Simulation summary

WMoCSi in P3m1, neutral carbon self-interstitial, 36-atom host supercell by DFT (PBEsol) → average DOS within approximately ±0.4 eV of the Fermi level 0.397 states/eV per atom
TaNb2C3 in R32 by DFT (PBE) → average DOS within approximately ±0.4 eV of the Fermi level 0.737 states/eV per atom
V2TaMoSi4 in Pmm2, substitutional zirconium impurity at the vanadium site (next to 6 Si, 4 Ta and 2 V), 25% Zr doping by r2SCAN+D3(BJ)-ATM → average DOS within approximately ±0.4 eV of the Fermi level 0.526 states/eV per atom
Cu2H in C2/m, neutral vacant copper site, 36-atom host supercell by r2SCAN+D3(BJ)-ATM → average DOS within approximately ±0.4 eV of the Fermi level 0.157 states/eV per atom
HfAlN in Pmn21, C substituting for N, 12.5% C by DFT (PBEsol) → average DOS within approximately ±0.4 eV of the Fermi level 0.202 states/eV per atom
Al4Hf3C6 in R-3m, neutral vacant hafnium site (site 2 of 2), 52-atom host supercell by DFT (PBEsol) → average DOS within approximately ±0.4 eV of the Fermi level 0.256 states/eV per atom
Hf2Ti2VN5 in I4mm, substitutional carbon impurity at the nitrogen site (next to 4 Hf and 2 Ti), 10% C doping by DFT (PBE) → average DOS within approximately ±0.4 eV of the Fermi level 0.502 states/eV per atom
WNbS2Se2 in P3m1, substitutional bismuth impurity at the niobium site, 1/4 substitution by PBE+D3(BJ) → average DOS within approximately ±0.4 eV of the Fermi level 0.267 states/eV per atom
Ga2NP in P3m1, Te substituting for P, 1 in 9 by PBEsol+D3(BJ) (remark: doubtful) → average DOS within approximately ±0.4 eV of the Fermi level 0.080 states/eV per atom
NbMoAl10 in R-3, neutral aluminum-on-molybdenum antisite, 48-atom host supercell by DFT (PBE) → average DOS within approximately ±0.4 eV of the Fermi level 0.282 states/eV per atom
W3Zr2Si4 in C2/m by DFT (PBE) → average DOS within approximately ±0.4 eV of the Fermi level 0.528 states/eV per atom
ordered Hf0.5Ti0.5C in R-3m, neutral titanium-on-hafnium antisite, 28-atom host supercell by revPBE → average DOS within approximately ±0.4 eV of the Fermi level 0.155 states/eV per atom